DFT results

Within r2SCAN meta-GGA, a (101)-oriented surface of AgIr(SO4)2 (space group C2/m) is found to have a surface energy per unit area of 0.6 J m-2.
A (0001)-oriented surface of Si8Sb3As8 (space group P-3) was studied in r²SCAN+D4, where its surface energy per unit area equals 0.1 J m-2.
Within r2SCAN meta-GGA, a (010)-oriented surface of Nb2BC (space group Cmcm) is found to have a surface energy per unit area of 2.2 J m-2.
Within r2SCAN meta-GGA, the (10-11) surface of MnAuS2 (space group P63/mmc) is found to have a surface energy per unit area of 0.5 J m-2.
A (100)-oriented surface of Ca2InThTe4 (space group I4/mmm) was studied in r²SCAN+rVV10, where its surface energy per unit area equals 0.5 J m-2.
The (0001) surface of W8Sb3As3Se16 (space group P3) was studied in r²SCAN+D4, where its surface energy per unit area equals 0.1 J m-2.
The (10-14) surface of Cu3Zn2Al3 (space group R-3m) was studied in r2SCAN meta-GGA, where its surface energy per unit area equals 1.1 J m-2.
Within r²SCAN+U+rVV10, a (10-14)-oriented surface of NaBi2FeO6 (space group R3) (remark: may be polar) is found to have a surface energy per unit area of 0.9 J m-2.
Within r2SCAN meta-GGA, the (11-23) surface of Mg3BeGa5 (space group P321) is found to have a surface energy per unit area of 0.9 J m-2.
Within r²SCAN+rVV10, a (101)-oriented surface of Ag4PbMg13In2Te20 (space group P1) is found to have a surface energy per unit area of 0.4 J m-2.
Within r2SCAN meta-GGA, a (110)-oriented surface of ZrAl2Sn (space group I4/mmm) is found to have a surface energy per unit area of 1.0 J m-2.
Within r²SCAN+rVV10, a (10-11)-oriented surface of K6PdI4 (space group R-3c) is found to have a surface energy per unit area of 0.2 J m-2.
A (110)-oriented surface of Nb2IF4 (space group Im-3m) was studied in r²SCAN+rVV10, where its surface energy per unit area equals 0.3 J m-2.
A (110)-oriented surface of GdCuHg10Se4S8 (space group P1) was studied in r²SCAN+rVV10, where its surface energy per unit area equals 0.4 J m-2.
A (130)-oriented surface of Sr4LaAsSe4 (space group P42/m) was studied in r²SCAN+rVV10, where its surface energy per unit area equals 0.6 J m-2.
Within DFT (PBEsol), a (21-31)-oriented surface of LaNi2Ir3 (space group P6/mmm) (non-spin-polarized) is found to have a surface energy per unit area of 2.4 J m-2.
A (101)-oriented surface of ScNiAl (space group Pnma) (non-spin-polarized) was studied in r2SCAN meta-GGA, where its surface energy per unit area equals 1.6 J m-2.
A (11-20)-oriented surface of Sr3CaHfO6 (space group R-3c) was studied in r2SCAN meta-GGA, where its surface energy per unit area equals 0.9 J m-2.
A (10-10)-oriented surface of LuTa3Re3Os (space group R-3m) was studied in r2SCAN meta-GGA, where its surface energy per unit area equals 3.2 J m-2.
The (205) surface of TaMo5N9 (space group Cm) was studied in r2SCAN meta-GGA, where its surface energy per unit area equals 2.2 J m-2.
Within r²SCAN+U+rVV10, a (110)-oriented surface of ZnV2O6 (zinc metavanadate) (space group C2/c) (different surface termination) is found to have a surface energy per unit area of 0.5 J m-2.
A (001)-oriented surface of MoPd (space group P4/nmm) was studied in DFT (PBEsol), where its surface energy per unit area equals 1.8 J m-2.
A (0001)-oriented surface of Zr9C6As4 (space group R-3m) was studied in r2SCAN meta-GGA, where its surface energy per unit area equals 1.4 J m-2.
A (110)-oriented surface of SiSe2 (silicon(IV) selenide) (space group I-42d) was studied in r2SCAN meta-GGA, where its surface energy per unit area equals 0.1 J m-2.
Within r²SCAN+rVV10, a (015)-oriented surface of ZnGaSnAs3 (space group Imm2) is found to have a surface energy per unit area of 0.8 J m-2.
Within r2SCAN meta-GGA, a (201)-oriented surface of PbGe12Si11O48 (space group C2) (remark: perhaps lowered by a distortion) is found to have a surface energy per unit area of 1.4 J m-2.
A (001)-oriented surface of CsZr18Se4S12 (space group Cmmm) was studied in r2SCAN meta-GGA, where its surface energy per unit area equals 0.2 J m-2.
Within r2SCAN meta-GGA, a (10-11)-oriented surface of Hf3CoIrCuInSb2 (space group P3m1) (non-spin-polarized) (remark: may be polar) is found to have a surface energy per unit area of 1.8 J m-2.
A (121)-oriented surface of AgInGeS4 (space group Pnma) was studied in r2SCAN meta-GGA, where its surface energy per unit area equals 0.3 J m-2.
Within r2SCAN meta-GGA, the (21-30) surface of La2RuAl3 (space group P63/mmc) is found to have a surface energy per unit area of 1.2 J m-2.
Within r²SCAN+rVV10, a (10-10)-oriented surface of NiPdSb2 (space group P-3m1) (non-spin-polarized) is found to have a surface energy per unit area of 1.1 J m-2.
Within r²SCAN+rVV10, a (011)-oriented surface of Na2ZrSnS4 (space group P2/c) is found to have a surface energy per unit area of 0.5 J m-2.